AlSb/Al0.5625Ga0.4375Sb on GaSb(001) | HSE06 + SOC | conduction-band edge of the second layer above that of the first layer -0.0248 eV | valence-band edge of the first layer above that of the second layer -0.199 eV | calculated energy gap of the first layer 1.46 eV | calculated energy gap of the second layer 1.23 eV